Calculated properties

* Al-doped wurtzite Zn0.67Mg0.33O with Al on 12.5% of cation sites and charge-compensating vacancies on 6.25% of cation sites, fully relaxed, single Zn23Mg16Al6O48 SQS: PBEsol (remark: not checked against measurements) lattice constant a 3.231 Å, lattice constant c 5.108 Å
* Au1 Ga1 Hf1 (P-6m2): r2SCAN lattice constant a 4.324 Å, lattice constant c 6.716 Å